Simulation summary

r2SCAN meta-GGA run on Si-I, C in an interstitial position neighboring F in an interstitial position, charge 0, Cs symmetry, local vibrational mode: the 3rd highest of 3, mainly a stretch of Si-F finished: ν_harm = 721 1/cm, harmonic mode frequency ω (64-site supercell, Brillouin zone sampled at one point) = 720 1/cm, harmonic frequency with ¹³C substituted for ¹²C at the defect C atom = 720 1/cm, wavenumber ν̃ in the harmonic approximation (Si-30 replacing one Si-28 atom 1.65 Å away from the defect's F) = 712 1/cm